r²SCAN predicts that tetragonal La-Ag-In compound La5AgIn4 in P4/mmm has a calculated E_gap of 0.00 eV.